Within PBEsol on HSE06 geometries, the C interstitial in diamond-cubic germanium (at the measured lattice, charge +1, spin 1/2, about C2v symmetry, nucleus: Ge with 4 Ge at 2.43 to 2.45 Å, 5.54 Å from the atom with the most spin, mean of 4 alike) is found to have an atomic spin population (Voronoi partitioning) of 0.012 electrons.
Within r2SCAN+rVV10, rearranged a-Si3N4 with F and NH, loaded with 0.9 adsorbed HF per nm² (surface unit cell of 1.16 nm²) (remark: a rebuilt layer, which a real surface needn't reach; one patch of a glass that a learned potential made) is found to have an avg. Bader partial charge, added H on 1 N of 0.41 e and a mean H-N bond length for added H bonded to 1 N of 1.014 Å.
the reaction iPr-amd* → CH3CH(CH3)NC(CH2)NCH(CH3)CH3* + H* on Co/Si-terminated CoSi2(110) (iPr-amd: N,N'-diisopropylacetamidinate) was studied in harmonic transition-state theory on r2SCAN+rVV10//rev-vdW-DF2 (remark: the same calculation in rev-vdW-DF2 missed its lab check on barriers), where its log10 of the rate constant of the forward reaction in s⁻¹ at 200 °C equals 4.2, its log10 of the rate constant of the forward reaction in s⁻¹ at 300 °C equals 5.6, its log10 of the rate constant of the forward reaction in s⁻¹ at 400 °C equals 6.7 and its 300 °C reverse rate constant per site at unit coverages, log10(k/s⁻¹) equals 6.4.
Within r²SCAN, an H on metal at an O vacancy holding two H (charge 0) in non-crystalline Ga-Zn oxide of metal composition Ga:Zn = 2:1 (remark: such values missed their lab check, which had only other elements; a learned potential made the glass) is found to have a ⟨abs(C_Q)⟩ of ²H over 7 sites bonded to 1 Ga and 1 Zn of 0.071 MHz.
Al(CH3)2ClF* dissociation to Al(CH3)2F* + Cl* on the RuAl(110) surface exposing both Al and Ru was studied in harmonic transition-state theory on rev-vdW-DF2 (remark: this method missed its lab check on barriers), where its 300 °C reverse rate constant per site at unit coverages, log10(k/s⁻¹) equals 8.1.
Within GGA-PBEsol, cation-codoped polar orthorhombic HfO2 containing Y (12.5% of cation sites) and Mo (6.25% of cation sites) (cell and ions relaxed to zero stress, single Hf26Y4Mo2O64 SQS cell, single-domain state, 1 along the long axis, 3 along P measured from the fluorite phase) (remark: not checked against measurements) is found to have an elastic stiffness coefficient c11 (Voigt notation) of 311 GPa, an elastic stiffness coefficient c22 (Voigt notation) of 351 GPa, an elastic stiffness coefficient c33 (Voigt notation) of 354 GPa, an elastic stiffness coefficient c23 (Voigt notation) of 117 GPa, an elastic stiffness coefficient c13 (Voigt notation) of 96 GPa and an elastic stiffness coefficient c12 (Voigt notation) of 120 GPa.
Within PBEsol on HSE06 geometries, P on Si's site next to Ti on Hf's site in HfSiO4 in I41/amd (charge -1, spin 1, about Cs symmetry, nucleus: O with 1 Si at 1.60 Å, 1 Hf at 2.16 Å and 1 Ti at 2.19 Å, 2.19 Å from the atom with the most spin, mean of 2 alike) is found to have a ¹⁷O A_iso of 4.21 MHz, an anisotropic ¹⁷O hyperfine coupling constant b (A∥ = a + 2b) of 0.37 MHz, a ¹⁷O nuclear quadrupole coupling e²Qq/h of -2.58 MHz and an atomic spin population (Voronoi partitioning) of 0.022 electrons.
Within r2SCAN+rVV10, the etch step *PH + HCl(g) → Cl (on 2 In) + *PH-H (HCl splitting its H-Cl bond) on InP(100) 2×2 reconstruction with one H per surface P dimer (surface unit cell of 1.39 nm²) (remark: not checked against measurements) is found to have an activation energy from the adsorbed state of 0.62 eV, an ETS − E_separated reactants of 0.22 eV and a reverse activation barrier, Ea,rev of 1.27 eV.
Within r2SCAN+rVV10, F-adsorbed ZrN(100) (θ = 1.2 F/nm², initially adsorbate-free surface) (surface unit cell of 0.84 nm²) (remark: from a provisional projection) is found to have a mean ICOHP of the intact Zr–N back bonds before modification, for surface Zr bonded to 1 F of the added atoms of -3.69 eV and an avg. ICOHP (Zr–N back bonds, intact), after modification, surface Zr bound to 1 added F of -3.27 eV.
A Ga atom (bonded to 5 O; 2.05 Å from the defect) at an O vacancy (charge 0; the missing O was bonded to 3 Ga and 1 Zn; nearest metals Ga at 1.6 Å, Ga at 1.8 Å, Ga at 2.1 Å, Zn at 2.7 Å and Ga at 3.5 Å) in non-crystalline Ga-Zn oxide of metal composition Ga:Zn = 5:1 was studied in HSE06 on r2SCAN geometries (remark: such values missed their lab check; a learned potential made the glass), where its nuclear quadrupole coupling constant C_Q of ⁷¹Ga equals -14.0 MHz.
Within ωB97M-V//r2SCAN+rVV10, the etch step (*O)2SiF2 + HF(g) + NH3(g) → (*O)SiF3 + *OH + NH3(g) (HF breaking the Si-O back bond, with NH3 as the proton's relay) on amorphous SiO2 with 4.1 OH per nm² (at a site where one Si atom starts bonded to F at 1.58, F at 1.58, O at 1.59, O at 1.61 Å, 1.45 nm² cell) (remark: r2SCAN+rVV10 missed its lab check on barriers; a barrierless path may exist; a higher saddle may lie on the way; one patch of a glass that a learned potential made; one site of one small amorphous model; the reference surface relaxed to a lower form; the saddle covers only a later part of the step; the surface is metastable, as it has a lower form) is found to have a ΔE‡ relative to the initial state of 0.85 eV and an ETS − E_separated reactants of -0.97 eV.
Hf on Al's site next to Mg on Al's site in alpha-Al2O3 in R-3c (in its lowest form at each charge) was studied in HSEsol (remark: not checked against measurements), where its charge-state -1 relaxation volume, Fermi level pinned to the valence band edge equals 15.6 Å3 and its Ω_rel for q = -1 with EF at the conduction-band minimum equals 7.6 Å3.
Within r²SCAN, the Al-W pair (Al on Cu's site and W on Cu's site) in copper in Fm-3m (108 atoms in the defect-free supercell) is found to have a pair separation r(Al–W) for the most stable structure identified of 2.66 Å.
An ordered monolayer of the alkyne C12H5F17 (R-C≡CH → RCC* + ½ H2, R = 1H,1H,2H,2H-perfluorodecyl) on pristine (0001) facet of Ru (areal density 3.17 nm⁻², 2-molecule supercell) was studied in rev-vdW-DF2 (remark: this kind of calculation missed its lab check; such tilts were far too large), where its avg. tail tilt vs. surface normal equals 33.5 degrees.
anatase TiO2 with 1 Ga for Ti and 1 V for Ti in 16 formula units (lowest arrangement found, stress-free, space group P1) was studied in r2SCAN+rVV10 (remark: not checked against measurements), where its smallest of the lattice parameters a, b and c equals 3.762 Å, its length of the intermediate cell axis equals 3.776 Å, its length of the longest unit-cell vector equals 9.521 Å, its V per formula unit equals 33.82 Å3 and its maximum ionic displacement relative to the ideal sites equals 0.20 Å.
Hg on Sn's site in rutile SnO2 in P42/mnm (charge 0, spin 1, about D2h symmetry, nucleus: O with 2 Sn at 2.04 Å and 1 Hg at 2.13 Å, 2.13 Å from the atom with the most spin, mean of 2 alike) was studied in r2SCAN on HSE06 geometries, where its ¹⁷O nuclear quadrupole coupling e²Qq/h equals 8.19 MHz and its atomic spin population (Voronoi partitioning) equals 0.198 electrons.
The recoil ejection of Hf from the surface of initially bare amorphous HfO2, then modified (O replaced by 2 F: 0.8 per nm²) (kick along the outward normal to the Hf atom, which has 5 Hf-O and 1 Hf-F bonds to the surface and lies 1.08 Å below the highest atom, 1.19 nm² cell at 0 K) was studied in r²SCAN (remark: not checked against measurements; a learned potential made the glass), where its vertical dissociation energy for removing a neutral hafnium atom at fixed geometry equals 24.62 eV.
the dissociation step Co(CO)3(NO)(ad) → Co(CO)3(ad) + NO(ad) on Al/Co-terminated CoAl(110) precovered with 17.6 × 10¹⁴ Co atoms/cm² (0.91 nm² surface supercell) was studied in r2SCAN+rVV10//rev-vdW-DF2 (remark: the same calculation in rev-vdW-DF2 missed its lab check on clean surfaces' barriers; the energy of spin polarization is rev-vdW-DF2's; it may split as it lands; no saddle was found on the path; the slab's lower magnetic state isn't used), where its peak energy of the proposed reaction pathway with respect to the adsorbed reactant equals 0.69 eV.
Within r²SCAN, Si on C's site near the interface of nitrided SiO2 on the polar faces of 4H-SiC (3.1 Å into the 4H-SiC from interface 2, the C face, (000-1), of 4H-SiC against nitrided SiO2, at a site bonded to 4 Si) (remark: one site in one model; not converged with the cell's size; the same calculation in HSE06 missed its lab check) is found to have a (+1/0) charge transition level above the VBM of 4H-SiC of 0.26 eV.
Within RPBE on r2SCAN geometries, vanadium diffusion via vacancies in ditantalum nitride in P-31m (on the Ta sublattice, in a pair with one Ta vacancy) (remark: the same calculation in r2SCAN missed its lab check) is found to have an activation energy of diffusion at a fixed vacancy concentration of 3.23 eV.
the reaction Al(CH3CH(CH2)CH3)2(acac)* → Al(CH3CH(CH2)CH3)2* + acac* on Al/Cu-terminated η2-CuAl(001) (axes b < c < a) (acac: acetylacetonate) was studied in optB88-vdW//rev-vdW-DF2 (remark: the same calculation in rev-vdW-DF2 missed its lab check; only an estimate, as no saddle converged), where its activation energy from the adsorbed reactant equals 1.63 eV and its saddle-point energy with respect to the gaseous reactant equals -1.11 eV.
Within r²SCAN, a Zn atom (bonded to 5 O; 3.02 Å from the defect) at interstitial H (charge -1; as a hydroxyl; nearest metals Zn at 2.5 Å, Zn at 2.6 Å, Zn at 2.6 Å, In at 2.7 Å and In at 2.7 Å) in non-crystalline In-Zn oxide of metal composition In:Zn = 1:2 (remark: not checked against measurements; a learned potential made the glass; it may ionize in a larger cell; metals trap two of the electrons, and in HSE06 such forms are almost never as stable as charge +1; includes a lasting rearrangement of the glass; without the cell's charged background, about 0.2 eV higher per unit of positive charge; with the core hole its sign may differ) is found to have an initial-state zinc 1s core-electron binding energy minus its mean value in the film without defects of -0.02 eV and an initial-state chemical shift of the Zn 1s XPS binding energy from the same atom's defect-free value of 0.06 eV.
A Cr substitutional on B in zinc-blende boron nitride (charge state 0, total spin 3/2, approximate point group C2v) was studied in PBEsol on HSE06 geometries, where its total boron spin population equals 0.26 electrons, its total chromium spin population equals 2.48 electrons and its total nitrogen spin population equals 0.26 electrons.
A surface Ge atom (bonded to 2 Si and Ge, and to C of the adsorbate; 0.5 Å below the adsorbate-free surface's top heavy atom) beside intact adsorbed acetylacetone (enol) on p(2×2) asymmetric-dimer phase of clean Si0.5Ge0.5(100) (coverage 0.82 × 10¹⁴ cm⁻²) was studied in r2SCAN ΔSCF on r2SCAN+rVV10 geometries (remark: one random arrangement of the alloy; a 3p hole stands in for the 3d one), where its binding energy Eb of the germanium 3d5/2 level with respect to the vacuum level of the surface without adsorbates (calibrated to one measured line) equals 33.87 eV, its Ge 3d5/2 CLS relative to the substrate component equals -0.05 eV, its initial-state contribution to the Ge 3d5/2 core-level shift relative to the substrate peak equals -0.14 eV and its relaxation contribution to the Ge 3d5/2 chemical shift with respect to the substrate peak equals 0.09 eV.